Computed values

When CaMg3C8 (Immm) is calculated with HSE06 (remark: doubtful: it includes the strain energy of another functional's geometry), the energy relative to the composition-weighted average of MgC2 and CaC2 in their P42/mnm forms is 33.54 meV/atom.